{"formula": "KTlPbS2", "sg": "C2/m", "xc": "r2SCAN+rVV10", "centre of gravity of the occupied Pb 6s states with respect to the top of the valence band [eV]": -7.29, "per-atom electron population of the occupied Pb(6p) states": 1.7, "per-atom electron population of the occupied S(3p) states": 4.8, "centre of gravity of the occupied S 3p states with respect to the top of the valence band [eV]": -1.85}
{"formula": "monoclinic SnNpK2S4", "sg": "P2/m", "xc": "r2SCAN+rVV10", "centre of gravity of the occupied Sn 5s states with respect to the top of the valence band [eV]": -5.11, "per-atom electron population of the occupied Sn(5p) states": 1.6, "per-atom electron population of the occupied S(3p) states": 4.7, "centre of gravity of the occupied S 3p states with respect to the top of the valence band [eV]": -2.74}
{"formula": "Cs2AgLaBr6", "sg": "Fm-3m", "xc": "r2SCAN+rVV10", "centre of gravity of the occupied La 4f states with respect to the top of the valence band [eV]": -1.37, "per-atom electron population of the occupied Br(4p) states": 5.5, "centre of gravity of the occupied Br 4p states with respect to the top of the valence band [eV]": -1.92}
{"formula": "monoclinic PaLi2Rb2Te4", "sg": "C2/m", "xc": "r2SCAN+rVV10", "centre of gravity of the occupied Te 5s states with respect to the top of the valence band [eV]": -10.60, "per-atom electron population of the occupied Te(5p) states": 4.8, "centre of gravity of the occupied Te 5p states with respect to the top of the valence band [eV]": -2.20}
{"formula": "triclinic NbI3BrCl", "sg": "P-1", "xc": "r2SCAN+rVV10", "centre of gravity of the occupied Cl 3p states with respect to the top of the valence band [eV]": -2.79}
{"formula": "tetragonal FeNd2BaS5", "sg": "I4/mcm", "xc": "r2SCAN meta-GGA", "centre of gravity of the occupied S 3p states with respect to the top of the valence band [eV]": -3.42}
{"formula": "ZnGa2Te3Se", "sg": "P1", "xc": "r2SCAN+rVV10", "centre of gravity of the occupied Te 5s states with respect to the top of the valence band [eV]": -10.92, "per-atom electron population of the occupied Te(5p) states": 4.4, "centre of gravity of the occupied Te 5p states with respect to the top of the valence band [eV]": -2.38, "per-atom electron population of the occupied Se(4p) states": 4.6, "centre of gravity of the occupied Se 4p states with respect to the top of the valence band [eV]": -2.93}
{"formula": "AuGaS2", "sg": "R-3m", "xc": "r2SCAN meta-GGA", "centre of gravity of the occupied S 3p states with respect to the top of the valence band [eV]": -3.23}
{"formula": "trigonal InSrAs", "sg": "P3m1", "xc": "r2SCAN+rVV10", "centre of gravity of the occupied As 4p states with respect to the top of the valence band [eV]": -3.02}
{"formula": "trigonal Nd2GeCl2", "sg": "P-3m1", "xc": "r2SCAN+rVV10", "centre of gravity of the occupied Cl 3p states with respect to the top of the valence band [eV]": -4.87}
{"formula": "monoclinic Ho4Te3S4", "sg": "C2/m", "xc": "r2SCAN+rVV10", "centre of gravity of the occupied S 3p states with respect to the top of the valence band [eV]": -2.38}
{"formula": "hexagonal AlNa3K6Sb4", "sg": "P6_3/mmc", "xc": "r2SCAN+rVV10", "centre of gravity of the occupied Sb 5p states with respect to the top of the valence band [eV]": -0.89}
{"formula": "orthorhombic CdTlKGeTe4", "sg": "I222", "xc": "r2SCAN+rVV10", "centre of gravity of the occupied Cd 4d states with respect to the top of the valence band [eV]": -8.17, "per-atom electron population of the occupied Ge(4s) states": 1.4, "centre of gravity of the occupied Ge 4s states with respect to the top of the valence band [eV]": -8.82, "per-atom electron population of the occupied Ge(4p) states": 2.5, "per-atom electron population of the occupied Te(5s) states": 1.8, "centre of gravity of the occupied Te 5s states with respect to the top of the valence band [eV]": -10.33}
{"formula": "monoclinic UBa2Na3S6", "sg": "C2/m", "xc": "r2SCAN+rVV10", "centre of gravity of the occupied S 3p states with respect to the top of the valence band [eV]": -1.67}
{"formula": "RbCe2Br7", "sg": "Cmmm", "xc": "r2SCAN+U", "centre of gravity of the occupied Br 4p states with respect to the top of the valence band [eV]": -2.18}
{"formula": "orthorhombic NpNiBa2S5", "sg": "Cmc2_1", "xc": "r2SCAN+rVV10", "centre of gravity of the occupied Np 5f states with respect to the top of the valence band [eV]": -1.04, "per-atom electron population of the occupied S(3p) states": 4.9, "centre of gravity of the occupied S 3p states with respect to the top of the valence band [eV]": -2.39}